{"compound": "CH2CHCCH* on Al/Co-terminated CoAl(110)", "method": "detailed balance with unit sticking on RPBE//rev-vdW-DF2", "remark": "the same calculation in rev-vdW-DF2 missed its lab check on binding energies", "log₁₀ of the desorption rate coefficient in s⁻¹ at 200 °C": -0.1, "log₁₀ of the desorption rate coefficient in s⁻¹ at 300 °C": 3.3, "log₁₀ of the desorption rate coefficient in s⁻¹ at 400 °C": 5.7}